Calculated properties

crystal, symmetry, system, measured, functional, remark, result
Ni5Al2In intermetallic, Cmmm, -, -, MGGAC, -, electronic DOS in a window of about ±0.2 eV centered on the Fermi energy 0.481 states/eV per atom
Al4B3P3As4, R3m, +1.5% uniaxial strain along [0001], -, HSE, -, calculated lowest direct bandgap 1.342 eV
ZnHg4Se2Te3, I-4m2, -, -, Stillinger-Weber (force field), -, average volume per atom 30.3 Å³ per atom
Ti4Ag3Au5 intermetallic, I4mm, "ordered, space group I4mm, 40% unlike pairs", -, GGA-PBEsol, -, average volume per atom 16.7 Å³ per atom
B1-MoN, Fm-3m, -, "band gap = 0 eV (B1, a metal, no gap)", optB86b-vdW, -, calculated bandgap 0.00 eV
potassium iron aluminum hydride (KFeAlH6), P312, -, -, MACE-MPA-0 (machine-learned potential), without LO-TO splitting, maximum zone-center phonon frequency (no LO-TO splitting) 1777 cm-1
lithium oxide (Li2O), Pnma, under biaxial strain of +3% in the (100) plane, "unstrained Li2O (fluorite, Fm-3m): density = 2.01 g/cm³ (X-ray)", HSE, -, unit-cell parameter a 5.003 Å; unit cell dimension b 3.178 Å; c-axis length 5.989 Å; theoretical density 2.084 g/cm3; mean nearest-neighbour (NN) spacing 1.930 Å; shortest center-to-vertex distance in the Li coordination polyhedron 1.925 Å
C12H16CdN2O8, C2/m, P = 1.5 GPa, -, r²SCAN+D3(BJ), -, unit-cell parameter a 13.89 Å; unit cell dimension b 6.515 Å; c-axis length 8.431 Å; theoretical density 2.080 g/cm3; mean nearest-neighbour (NN) spacing 1.138 Å; shortest center-to-vertex distance in the C coordination polyhedron 1.080 Å
Sr2InBi5 intermetallic, Cmmm, -, -, rVV10, -, compression modulus 39 GPa
Ag4SnBi, F-43m, -, -, WC, -, average volume per atom 20.5 Å³ per atom
palladium chromium telluride (PdCrTe4), P2/m, -, -, PBEsol+DMFT, -, maximum dynamically screened moment of a d shell in the paramagnetic state 3.289 μ_B; max. d-shell μ_inst 3.518 μ_B
Zr2V2SiGe, I4mm, -, -, PET-OMat-S (machine-learned potential), -, average volume per atom 16.7 Å³ per atom
Ba2OHI, P-1, "ordered, space group P-1, 57% unlike pairs", -, LDA, -, calculated bandgap 2.84 eV
Ga7N2P2As3, R3m, +2.4% shear strain between [0001] and [1-100], -, r²SCAN, -, mean nearest-neighbour (NN) spacing 2.209 Å; shortest center-to-vertex distance in the As coordination polyhedron 2.354 Å; longest As–X distance (X = first-shell neighbor) 2.440 Å
zinc indium aluminum selenide (Zn3InAlSe6), R3, under biaxial strain of +1.5% in the (0001) plane, -, HSE, -, average volume per atom 25.7 Å³ per atom
Sc2AlNbO7, C2/m, C2/m order with 100% unlike pairs, -, SCAN, doubtful: it includes the strain energy of another functional's geometry, formation enthalpy -3.40 eV per atom
V5Ru4Ir, P4/mmm, -, -, PET-OMat-S (machine-learned potential), -, average volume per atom 13.7 Å³ per atom
CrRh4NiAl2 intermetallic, P4/mmm, -, -, GGA-PBEsol, -, "electronic DOS in a window of about ±0.2 eV centered on the Fermi energy 1.116 states/eV per atom; spin polarization near EF -15.95 %; largest atomic spin magnetic moment 2.262 μ_B; magnetocrystalline anisotropy energy (MAE, easy axis positive) -0.001 meV per atom; MAE density (easy axis if positive) -0.010 MJ/m³; element-resolved orbital moment for the most magnetic element 0.000 μ_B"
WOBr2I2, P-1, "ordered, space group P-1, 71% unlike pairs", -, r²SCAN+rVV10, doubtful, hole effective mass (harmonic mean over directions) 0.710 m_0
C6H6Cl6FeO9Ru2, P-1, P = 0.5 GPa, -, DD-RSH-CAM, -, largest atomic spin magnetic moment 3.668 μ_B
Si6C5Sn, P3m1, P = 1 GPa, -, v2-sregTM, -, electronic DOS in a window of about ±0.4 eV centered on the Fermi energy 0.239 states/eV per atom
CHI3, P63, P = 8 GPa, -, GLLB-SC, -, electron effective mass m* 0.43 m_0
RhCo3Ni2Ga6 intermetallic, I4/mmm, "(110) in-plane biaxial strain of +3%, no out-of-plane cell relaxation", -, GGA-PBEsol, -, net spin moment 0.14 μ_B/atom
RhSbSe4, C2/m, -, -, rVV10, -, unit-cell parameter a 11.77 Å; unit cell dimension b 3.831 Å; c-axis length 6.628 Å; theoretical density 6.115 g/cm3; mean nearest-neighbour (NN) spacing 2.575 Å; conventional unit-cell parameter β 100.9 °